DFT results

1. BaCaTiRuO6 (Pmmm): LDA mean atomic volume 11.6 A^3/atom
2. Sn1 Ti3 (Pm-3m, no. 221), (111) slab, film thickness 7.2 Å: revPBE work function Φ 3.73 eV
3. Ge1 Hf2 N4 (P2<sub>1</sub>/m, no. 11): GGA-PBE (remark: doubtful: it includes the strain energy of another functional's geometry) E<sub>form</sub> -0.97 eV atom⁻¹
4. ordered Ga<sub>0.75</sub>Al<sub>0.25</sub>As (Cm, no. 8), (010) slab, film thickness 8.1 Å: PBE+D3(BJ) (remark: doubtful: it includes the strain energy of another functional's geometry) surface formation energy 0.74 J/m²
5. CuH (P63mc), (10-10) surface, 4.9 Å film: PBE+D3 (remark: doubtful: it includes the strain energy of another functional's geometry) surface formation energy 1.02 J/m²
6. TlAuP2 (R3m), (11-20) surface, 6.1 Å film: GGA-PBEsol surface formation energy 0.27 J/m²
7. Co2 Sn1 V1 (Fm-3m, no. 225), (110) slab, film thickness 8.4 Å: LDA net spin moment 0.19 μ_B/atom
8. ordered In<sub>0.4</sub>Ga<sub>0.4</sub>Al<sub>0.2</sub>As (Cm, no. 8), substitutional lead on the indium site (Pb<sub>In</sub>) (site 1 of 2), 1-in-6 replacement: GGA-PBEsol (remark: doubtful) substitutional energy 1.27 eV
9. La1 Ru2 Si2 (I4/mmm, no. 139), neutral vacant ruthenium site (Va<sub>Ru</sub>), 25-atom simulation cell: GGA-PBE mean radial shift ⟨Δr⟩ of the defect's first neighbours (negative if inward) -0.103 Å, largest atomic shift in the host crystal 0.120 Å
10. Bi3 Sb1 Te6 (Cm, no. 8), isolated sheet, layer count 3: r²SCAN+D3(BJ) (remark: doubtful) E<sub>vac</sub> − E<sub>CBM</sub> 4.46 eV
11. Hf1 Se5 Sn2 Te1, isolated sheet: LDA electronic density of states near the Fermi level (within about 0.4 eV) 0.214 states/eV per atom
12. Pb1 Sn1 Te2 (P4/mmm, no. 123): GGA-PBEsol E<sub>form</sub> -0.32 eV atom⁻¹